DFT-LDA predicts that neutral interstitial Cu (Cu_i) in Al3Cu2NiZr3 in P31m, no. 157 (27-atom cell) has a density of states within about 0.4 eV of the Fermi energy of 0.583 states/eV per atom. DFT (PBEsol) predicts that Ti2Co3Ni4Al5 in P4mm has a density of states within about 0.4 eV of the Fermi energy of 0.701 states/eV per atom. mBEEF predicts that BaYPt2P2 in P-3m1 has a density of states within about 0.4 eV of the Fermi energy of 0.293 states/eV per atom. HISS gives L12 Pd3Fe a density of states within about 0.4 eV of the Fermi energy of 0.367 states/eV per atom, an electron spin polarization in an energy window around EF of -31.44 % and a largest local spin magnetic moment μ_spin of 3.915 μ_B. In the lab, Pd3Fe (Pm-3m) shows an ordered moment of 2.73 μB (AuCu3 type, for Fe, literature value, atomic order possibly incomplete). HSE06 hybrid DFT predicts that As incorporated on the N sublattice (As_N) (site 1 of 3) in Zr4Hf2CN5 in Pmmm, no. 47 (1 in 20) has a density of states within about 0.4 eV of the Fermi energy of 0.268 states/eV per atom. r²SCAN+rVV10 predicts that Al3Ni2La in P6/mmm, no. 191 has a density of states within about 0.4 eV of the Fermi energy of 0.621 states/eV per atom. r²SCAN+D3(BJ)+SOC predicts that LaRuGe3 in I4mm has a density of states within about 0.4 eV of the Fermi energy of 0.378 states/eV per atom. SCAN+rVV10 gives neutral antisite Cu on the Rh sublattice (Cu_Rh) (4-fold site) in CuRh5Sc2B2 in P4/mbm, no. 127 (40-atom cell) a density of states within about 0.4 eV of the Fermi energy of 0.448 states/eV per atom.